Computed values

crystal & symmetry & method & cell volume per atom [Å3/atom] \\
\hline
LaAl & Cmcm & PBEsol & 25.4 \\
scandium titanium niobium germanide Sc2TiNbGe2 & P-4m2, tetragonal & PBEsol & 18.2 \\
In-Ga compound In3Ga & Pm-3m, cubic & r2SCAN & 24.2 \\
Sc-Rh-Sn compound ScRh2Sn & P4/mmm, tetragonal & MACE-MPA-0 (machine-learned potential) & 16.7 \\
lutetium oxyfluoride (LuOF) & R-3m, rhombohedral & r2SCAN & 12.4 \\
W-Mo-Al compound WMo4Al & P-1, triclinic & PBEsol & 15.2 \\
Fr-K-Au-Bi compound FrK2Au3Bi2 & R-3m, rhombohedral & PBEsol & 32.1 \\
W-Co-Pt compound WCo2Pt & Cmcm, orthorhombic & r2SCAN & 12.6 \\
Y2HfO5 & Cmcm & r2SCAN & 15.4 \\
Pd5Au4Ag2 & P-1 & PBEsol & 15.7 \\
copper bismuth selenide Cu3BiSe4 & Pmn2_1, orthorhombic & r2SCAN & 23.3 \\
PtPdV6Si2Ge2 & Pm, monoclinic & PBEsol & 13.5 \\